Calculated properties

With WC, we obtain for orthorhombic FeTeSe (space group #31) an enthalpy of formation of -0.35 eV per atom.